Calculations on Cs2TeI4Br2 [I4/mmm, #139] with r²SCAN+rVV10 yield an energy offset between the first and second valence bands of 0.24 eV.
Calculations on C18H14O3 [P-1, #2] with r²SCAN+rVV10 yield an energy offset between the first and second valence bands of 0.02 eV.
Calculations on KAuBr2 [R-3m, #166] with r²SCAN+rVV10 yield an energy offset between the first and second valence bands of 0.00 eV.
Calculations on C17H12BrFN2O2 [P-1, #2] with r²SCAN+rVV10 yield an energy offset between the first and second valence bands of 0.15 eV.
Calculations on CsAlGeSe3 [Cmcm, #63] with r²SCAN+rVV10 yield an energy offset between the first and second valence bands of 0.74 eV.
With r²SCAN+rVV10, we obtain for K2GeI2Cl2 [I4/mmm, #139] an energy offset between the first and second valence bands of 1.41 eV.
Calculations on Rb2TlScF6 [R-3, #148] with DFT (r2SCAN) yield an energy offset between the first and second valence bands of 1.64 eV.
Calculations on Bi2Se2S [R-3m] with r²SCAN+rVV10 yield an energy offset between the first and second valence bands of 1.17 eV.
Calculations on C4H7N3O2 [P21/c] with r²SCAN+rVV10 yield an energy offset between the first and second valence bands of 0.05 eV.
With DFT (r2SCAN), we obtain for BaRh2Si9 [C2/c, #15] an energy offset between the first and second valence bands of 0.04 eV.
With r²SCAN+rVV10, we obtain for SBr3Cl [Pmn21, #31] an energy offset between the first and second valence bands of 0.00 eV.
With DFT (r2SCAN), we obtain for BaYSi4N7 [P63mc] an energy offset between the first and second valence bands of 0.31 eV.
Calculations on chromic anhydride [Amm2, #38] with r²SCAN+rVV10 yield an energy offset between the first and second valence bands of 0.44 eV.
Calculations on CsMgAlH6 [Imma, #74] with DFT (r2SCAN) yield an energy offset between the first and second valence bands of 0.00 eV.
Calculations on GeNb(PO4)3 [R3c, #161] with DFT (r2SCAN) yield an energy offset between the first and second valence bands of 0.06 eV.
Calculations on GaC4N2H4Cl3 [C2/c, #15] with r²SCAN+rVV10 yield an energy offset between the first and second valence bands of 0.00 eV.
Calculations on Ag2HgSiTe2Se2 [C2, #5] with r²SCAN+rVV10 yield an energy offset between the first and second valence bands of 0.06 eV.
Calculations on C2H4O2 [Pna21] with r²SCAN+rVV10 yield an energy offset between the first and second valence bands of 0.00 eV.
With DFT (r2SCAN), we obtain for CsZnP3O9 [R3, #146] an energy offset between the first and second valence bands of 0.00 eV.
Calculations on Cs5HI4 [I4, #79] with r²SCAN+rVV10 yield an energy offset between the first and second valence bands of 1.20 eV.
Calculations on CsSbH2Br8 [P-1, #2] with r²SCAN+rVV10 yield an energy offset between the first and second valence bands of 0.05 eV.
Calculations on FeRuTe4 [P2/m, #10] with DFT (r2SCAN) yield an energy offset between the first and second valence bands of 0.65 eV.
With DFT (r2SCAN), we obtain for ZnHfF6 [Fm-3m, #225] an energy offset between the first and second valence bands of 0.00 eV.
Calculations on BaSrSiSe4 [P21/m, #11] with r²SCAN+rVV10 yield an energy offset between the first and second valence bands of 0.09 eV.
With DFT (r2SCAN), we obtain for Ge3P4 [P-43m, #215] an energy offset between the first and second valence bands of 0.00 eV.
Calculations on ZnScInO4 [Imma, #74] with DFT (r2SCAN) yield an energy offset between the first and second valence bands of 0.00 eV.
With r²SCAN+rVV10, we obtain for ordered Rb0.5K0.25Li0.25Br [Imma, #74] an energy offset between the first and second valence bands of 0.00 eV.
With r²SCAN+rVV10, we obtain for C6H8Br2HgN2 [P-1, #2] an energy offset between the first and second valence bands of 0.02 eV.
With r²SCAN+rVV10, we obtain for VOCl3 [Pnma] an energy offset between the first and second valence bands of 0.00 eV.
Calculations on C22H14Br2N2 [Pnc2, #30] with r²SCAN+rVV10 yield an energy offset between the first and second valence bands of 0.00 eV.
With DFT (r2SCAN), we obtain for TlCd2F5 [Cmcm, #63] an energy offset between the first and second valence bands of 0.00 eV.
With r²SCAN+rVV10, we obtain for AgBr2Cl [Cm, #8] an energy offset between the first and second valence bands of 0.78 eV.